DFT results

At the HSE06 hybrid DFT level, MnPd2Pb (#225) shows a net magnetic moment μ of 1.2 μ_B/atom. According to AM05, BaSrCrTaO6 (F-43m) (at 6 GPa) (remark: not the ground state) has a net magnetic moment μ of 0.3 μ_B/atom.